Simulation summary

ZnRh4Mg2Si in No. 123 by r2SCAN => energy of formation -0.7 eV per atom